Crystal  Space group  System  Method  Remark  Step dipole per period along the edge (positive values lower the work function) [D]
Ru-Al compound RuAl  Pm-3m  [1-10] step on the (110) surface, unreconstructed, one layer high, from the vicinal (5 5 -1) surface with terraces 14.9 Å wide, lowest-energy edge termination in PBEsol at midway chemical potentials, whose least coordinated atom is Al with 7 neighbours, with 0.5 more Al atoms per period than the crystal and its terraces would have  LDA on rescaled PBEsol geometries  such dipoles came out smaller than the few measured ones  0.111